Calculated properties

formula, symmetry, experiment, functional, remark, net magnetic moment μ [μB per atom]
tetragonal CaNi2As2, I4/mmm, -, r2SCAN, -, 0.00
rhombohedral Mn2Ti3Sn(PO4)6, R3, -, HSE06, the magnetic order is undecided, 0.22
TiPdAu2, Pmmn, -, r2SCAN, -, 0.00
rhombohedral Hf2Ta2C3, R-3m, -, PBEsol, -, 0.00
tetragonal AgInSiS4, I-4, -, HSE06, -, 0.00
triclinic RbAlBr6, P1, -, r2SCAN+rVV10, -, 0.00
fcc Fe, Fm-3m, "Fe (fcc, Fm-3m): saturation moment per atom = 2.5 μB (film, metastable fcc, epitaxial, high-spin, lattice constant 3.65 A)", r2SCAN, -, 2.81
tetragonal Ba2YO4, I4/mmm, -, r2SCAN, -, 0.14